With HSE06-D3(BJ)//r2SCAN+rVV10, we obtain for the etch step (*Si)GeF3 + HCl(g) → *SiH + GeClF3(g) (HCl breaking the last Ge-Si back bond) on Si(111) surface with each topmost Si atom bonded to one H atom (1.15 nm² cell) (remark: r2SCAN+rVV10 missed its lab check on barriers; a lower path may exist) an E(TS) − E(adsorbed reactants) of 2.14 eV, an E_TS (relative to separated reactants) of 1.86 eV and an energy barrier for the back reaction from the adsorbed product complex of 1.81 eV.
With HSE06-D3(BJ)//r2SCAN+rVV10 with a CCSD(T) cluster correction, we obtain for the etch step (*O)GeF3 + H2O(g) → *OH + GeF3(OH)(g) (H2O breaking the last Ge-O back bond; once the site has reacted with 2 HF; Ge in place of the reacting Si atom; the site also has a dative bond to *OH) on α-cristobalite SiO₂(101) surface with 4.9 single silanols/nm² (1.63 nm² cell) (remark: r2SCAN+rVV10 missed its lab check on barriers) an E(TS) − E(adsorbed reactants) of 1.18 eV, an E_TS (relative to separated reactants) of 0.46 eV, an energy barrier for the back reaction from the adsorbed product complex of 1.09 eV and a largest forward energy span between any two states of the reaction profile, including desorption of 1.18 eV.